Simulation summary

With r2SCAN, we obtain for Ba3Pd20O40 (space group Cm) a ⟨V_Bader⟩(Ba) of 25.4 Å3, a ⟨V_Bader⟩(Pd) of 11.3 Å3 and a ⟨V_Bader⟩(O) of 11.7 Å3.
Calculations on Ho2InGe2 (space group P4/mbm) with r2SCAN yield a ⟨V_Bader⟩(Ho) of 17.5 Å3, a ⟨V_Bader⟩(In) of 26.6 Å3 and a ⟨V_Bader⟩(Ge) of 24.9 Å3.
With r²SCAN+rVV10, we obtain for Sr3Cu2Cd2Sb4 (space group P-3m1) a ⟨V_Bader⟩(Sr) of 20.0 Å3, a ⟨V_Bader⟩(Cu) of 20.4 Å3, a ⟨V_Bader⟩(Cd) of 23.3 Å3 and a ⟨V_Bader⟩(Sb) of 39.0 Å3.
Calculations on Rb4Co2S5 (space group P-1) with r²SCAN+rVV10 yield a ⟨V_Bader⟩(Rb) of 27.8 Å3, a ⟨V_Bader⟩(Co) of 12.0 Å3 and a ⟨V_Bader⟩(S) of 33.3 Å3.